GaPS2Se2 (P1) (on the lattice of AlPS2Se2) was studied in LDA, where its computed minimum direct energy gap equals 2.191 eV. Within PET-OMat-S (machine-learned potential), In5N2P2As (R3m) is found to have a single-crystal elastic constant C44 of 25.47 GPa, a polycrystalline Poisson's ratio ν (Hill average) of 0.310, a Vickers hardness (empirical model) of 4.474 GPa, a longitudinal sound velocity vl (polycrystalline) of 4.451 km/s, a shear sound speed (polycrystalline) of 2.337 km/s and a Debye characteristic temperature from elastic data of 275.2 K. Within PBEsol, SrAu3Ga2 (P6/mmm) is found to have an E_form of -0.48 eV/atom. Within r2SCAN+D3(BJ)-ATM, ordered SbSeBr0.5Cl0.5 (Cm) is found to have a mean atomic volume of 29.4 A^3/atom. GaAl2BN4 (I-42m) was studied in rMS-RPBEl, where its mean atomic volume equals 9.5 A^3/atom. In2N (R-3m) was studied in PET-MAD-S 1.6 (machine-learned potential), where its mean atomic volume equals 17.5 A^3/atom. LaRhP (I41md) (-0.8% uniaxial strain along [110]) was studied in r2SCAN, where its average Poisson strain equals 0.259 %. RbCdIrBr4Cl2 (C2) (+3.6% biaxial strain in the (100) plane, other dimensions held) was studied in PBEsol, where its computed minimum direct energy gap equals 1.915 eV. Within optB88-vdW, Cs2PdH4 (P42/mnm) (+2.4% uniaxial strain along [001]) is found to have a computed minimum direct energy gap of 3.028 eV. Within MEAM (force field), L10 VPt (remark: without LO-TO splitting) is found to have a highest phonon wavenumber at q = 0 (without LO–TO splitting) of 409 1/cm. CaHe2SnF6 (Fm-3m) was studied in PBEsol (remark: doubtful), where its hole conductivity effective mass (directional harmonic mean) equals 4.226 mₑ. Within r2SCAN, zincblende Si0.5Ge0.5 (+1.2% biaxial strain in the (111) plane) is found to have a lowest optical-branch frequency at the BZ center (negative for an imaginary mode) of 404.6 1/cm, an average κL at 300 K of 119.2 W m⁻¹ K⁻¹, a lattice thermal conductivity perpendicular to the c axis at 300 K of 117.9 W m⁻¹ K⁻¹, a phonon thermal conductivity along the c-axis at 300 K of 121.9 W m⁻¹ K⁻¹ and an average lattice thermal conductivity of the isotopically pure crystal at 300 K of 181.1 W m⁻¹ K⁻¹. AgSnGaF6 (P3) (+1.5% biaxial strain in the (0001) plane) was studied in r2SCAN, where its static dielectric constant equals 27.6. ordered NaHgTe0.75Se0.25 (Cm) was studied in r2SCAN, where its electron effective mass equals 0.31 mₑ. Within HSE12s, Sc3GaC (P63/mmc) is found to have a mean atomic volume of 18.4 A^3/atom. Within PBEsol, TiNbMoAl5 (P4/mmm) is found to have a bulk modulus K of 135 GPa. Co7Ge (Fm-3m) was studied in LDA, where its computed band-gap energy equals 0.00 eV. W3MoS4O4 (Pm) (-1% uniaxial strain along [100]) was studied in optB88-vdW, where its energy difference ΔE with respect to the unstrained lattice equals 1.466 meV/atom and its uniaxial tensile stress (negative in compression) equals -3.155 GPa. BaIr2O6 (P-31m) was studied in LAK, where its DOS near EF (about ±0.4 eV) equals 0.490 states/eV per atom. Sr2ZnO2Cl2 (I4/mmm) was studied in PBEsol, where its electron effective mass equals 0.37 mₑ. Within PBEsol, ordered ScGe0.5Sn0.5O3 (R3) is found to have a computed minimum direct energy gap of 2.136 eV. Within HSE06, Nb5Mo (Cmmm) is found to have a bulk modulus K of 191 GPa. CaCdOS (P63mc) (on the lattice of CaCdOSe) was studied in r2SCAN (remark: without LO-TO splitting), where its highest phonon wavenumber at q = 0 (without LO–TO splitting) equals 518 1/cm. Within PBEsol, Li2TlAsO4 (I-42m) is found to have a mean atomic volume of 13.2 A^3/atom.